Cd2Hg2MgSe8Zn3 (Cm, #8) by DFT (r2SCAN) → effective mass of electrons 0.09 m0
GaInS2 (R3m, #160) by r2SCAN+rVV10 → effective mass of electrons 0.18 m0
HfO12Sn2Sr4Zr (I4/m, #87) by DFT (PBEsol) → effective mass of electrons 0.46 m0
ZrGe2Si3N8 (Pm) by DFT (PBE) → effective mass of electrons 0.46 m0
Al2SSe (P6_3mc, #186), nanosheet, 1L by PBE+D3(BJ) (remark: doubtful) → effective mass of electrons 0.55 m0
Se2SiO6 (P21/c) by rSCAN (remark: doubtful) → effective mass of electrons 1.15 m0
CaO5PbSTi2 (Amm2, #38) by PW91 (remark: doubtful) → effective mass of electrons 0.98 m0
S3Se3Th2 (Pm, #6) by rVV10 → effective mass of electrons 0.52 m0
24H-cadmium iodide (P3m1, #156), nanosheet, 4-layer slab by r2SCAN+D3(BJ) → effective mass of electrons 0.47 m0
SnCN2H5I2Br (Pm, #6) by GLLB-SC → effective mass of electrons 0.29 m0
Al4P3As (I212121) by DFT (PBE) → effective mass of electrons 0.33 m0
F6KRbZn2 (Fm-3m, #225) by DFT (PBEsol) → effective mass of electrons 0.42 m0
Ge3O16SiSn4 (Imm2, #44) by DFT (PBE) → effective mass of electrons 0.20 m0
C2GaV (P6_3mc, #186) by DFT (PBEsol) → effective mass of electrons 0.64 m0
IPZr (P3m1, #156) by r2SCAN+rVV10 → effective mass of electrons 0.78 m0
Ga2TeSe (P63mc), sheet, 2 layers by DFT (LDA) → effective mass of electrons 0.13 m0
W2Se3S (Cm), sheet, 2 layers by PBE+D3(BJ) (remark: doubtful) → effective mass of electrons 0.52 m0
orthorhombic germanium monosulfide, nanosheet, 1L by rev-vdW-DF2 → effective mass of electrons 0.91 m0
Al5AsGaP5 (Pmm2, #25) by DFT (PBE) → effective mass of electrons 0.32 m0
Sn2GeSiO8 (I-4) by DFT (PBEsol) → effective mass of electrons 0.21 m0
1T-HfSe2 (P-3m1), sheet, 4 layers by optB88-vdW → effective mass of electrons 0.35 m0
Mg4S3Te (Pm, #6) by PBE+D3 → effective mass of electrons 0.23 m0
SSeSn (C2/m, #12), nanosheet, 2-layer slab by PBE+D3(BJ) (remark: doubtful) → effective mass of electrons 0.34 m0
Hf3I4P4Zr (P3m1, #156) by PBE+D3(BJ) (remark: doubtful) → effective mass of electrons 0.55 m0